- reaction dmpd* → CH3C(CH2)CC(CH2)CH3* + H* on Ru(10-11), dmpd: 2,4-dimethylpentadienyl: harmonic transition-state theory on optB88-vdW//rev-vdW-DF2 (remark: the same calculation in rev-vdW-DF2 missed its lab check on barriers) log10(k_f/s⁻¹) at 200 °C 10.7, log10(k_f/s⁻¹) at 300 °C 11.2, log10(k_f/s⁻¹) at 400 °C 11.5, log10 of the backward rate constant in site⁻¹ s⁻¹ at 300 °C and unit coverages 6.4
- the reaction CH2CHCH* + O* → CH2CHC* + OH* on Rh(111): harmonic transition-state theory on optB88-vdW//rev-vdW-DF2 (remark: the same calculation in rev-vdW-DF2 missed its lab check on barriers) log10 k_fwd (s⁻¹ per site, unit coverages) at 200 °C 0.5, log10 k_fwd (s⁻¹ per site, unit coverages) at 300 °C 2.7, log10 k_fwd (s⁻¹ per site, unit coverages) at 400 °C 4.3, log10 of the backward rate constant in site⁻¹ s⁻¹ at 300 °C and unit coverages 3.3
- surface reaction Ti(C6H6)(NH2)_ads → Ti(NH2)_ads + C6H6_ads at the N/Ti-terminated (100) surface of TiN: harmonic transition-state theory on RPBE//rev-vdW-DF2 log10(k_f/s⁻¹) at 200 °C -5.1, log10(k_f/s⁻¹) at 300 °C -1.8, log10(k_f/s⁻¹) at 400 °C 0.6, log10 of the backward rate constant in site⁻¹ s⁻¹ at 300 °C and unit coverages 11.2
- CH3NH2* → CH2NH2* + H* on Si-terminated HfSi(210) (b < c < a): harmonic transition-state theory on r²SCAN+rVV10//rev-vdW-DF2 (remark: the same calculation in rev-vdW-DF2 missed its lab check on barriers) log10(k_f/s⁻¹) at 200 °C -0.7, log10(k_f/s⁻¹) at 300 °C 1.6, log10(k_f/s⁻¹) at 400 °C 3.2, log10 of the backward rate constant in site⁻¹ s⁻¹ at 300 °C and unit coverages 7.9, log10 of the reactive sticking probability at 300 °C -1.4
- reaction ScCp2* + AlH(CH3)2Cl* → Sc(CH3)Cp2* + AlH(CH3)Cl* on Al/Sc-terminated Al3Sc(111): harmonic transition-state theory on optB88-vdW//rev-vdW-DF2 (remark: the same calculation in rev-vdW-DF2 missed its lab check on barriers; only an estimate, as no saddle converged) log10 k_fwd (s⁻¹ per site, unit coverages) at 200 °C 0.5, log10 k_fwd (s⁻¹ per site, unit coverages) at 300 °C 2.5, log10 k_fwd (s⁻¹ per site, unit coverages) at 400 °C 3.9, log10 of the backward rate constant in site⁻¹ s⁻¹ at 300 °C and unit coverages 5.8
- the reaction CH3O* → CH3* + O* on Mo/N-terminated β-Mo2N(001): harmonic transition-state theory on optB88-vdW//rev-vdW-DF2 (remark: the same calculation in rev-vdW-DF2 missed its lab check on barriers) log10(k_f/s⁻¹) at 200 °C -0.7, log10(k_f/s⁻¹) at 300 °C 1.7, log10(k_f/s⁻¹) at 400 °C 3.4, log10 of the backward rate constant in site⁻¹ s⁻¹ at 300 °C and unit coverages -4.5
- reaction Mo((CH3)3CN)2(N(CH3)2)2* → Mo((CH3)3CN)2(N(CH3)2)* + N(CH3)2* on Mo(111): harmonic transition-state theory on RPBE//rev-vdW-DF2 log10(k_f/s⁻¹) at 200 °C 12.3, log10(k_f/s⁻¹) at 300 °C 12.4, log10(k_f/s⁻¹) at 400 °C 12.5, log10 of the backward rate constant in site⁻¹ s⁻¹ at 300 °C and unit coverages -11.8, log10 of the reactive sticking probability at 300 °C -8.6
- MoO2Cl* → MoO2* + Cl* on the Si-terminated tetragonal MoSi2(112) surface: harmonic transition-state theory on rev-vdW-DF2 (remark: this method missed its lab check on barriers; the surface itself rearranges) log10(k_f/s⁻¹) at 200 °C 8.7, log10(k_f/s⁻¹) at 300 °C 9.4, log10(k_f/s⁻¹) at 400 °C 9.8, log10 of the backward rate constant in site⁻¹ s⁻¹ at 300 °C and unit coverages 6.8